Simulation summary

Within DFT-HSE06, Se5Sn3TeZn3 in P4mm (remark: doubtful: it includes the strain energy of another functional's geometry) is found to have a formation enthalpy of -0.4 eV atom⁻¹. Within DFT (LDA), YTi2Al4 in I4/mmm (remark: doubtful: it includes the strain energy of another functional's geometry) is found to have a formation enthalpy of -0.4 eV atom⁻¹. Within RPA@r2SCAN, Ir2Si2Zr in I4/mmm (remark: doubtful: it includes the strain energy of another functional's geometry) is found to have a formation enthalpy of -0.9 eV atom⁻¹. Within DFT (LDA), BeHgMgS3 in P3m1 is found to have a formation enthalpy of -0.9 eV atom⁻¹. Ga4AlAs5 in I-4 was studied in MACE-MPA-0 (machine-learned potential), where its formation enthalpy equals -0.4 eV atom⁻¹. Cl4HgK2 in C2/m was studied in DFT-r2SCAN, where its formation enthalpy equals -1.6 eV atom⁻¹. Within SevenNet-0 (machine-learned potential), UZnGa in P63/mmc is found to have a formation enthalpy of -0.2 eV atom⁻¹. Within WC, Cd4ZnS5 in I-4m2 is found to have a formation enthalpy of -0.7 eV atom⁻¹. GeSb2S2Te2 in Pmm2 was studied in DFT (LDA) (remark: doubtful: it includes the strain energy of another functional's geometry), where its formation enthalpy equals -0.1 eV atom⁻¹. CoInPd2 in P4/mmm was studied in DFT-PBEsol, where its formation enthalpy equals -0.2 eV atom⁻¹. O6Pd2Zr in P-31m was studied in DFT-HSE06, where its formation enthalpy equals -1.4 eV atom⁻¹. Within PET-OMat-S (machine-learned potential), AlCr2Mn3 in P4/mmm is found to have a formation enthalpy of -0.2 eV atom⁻¹.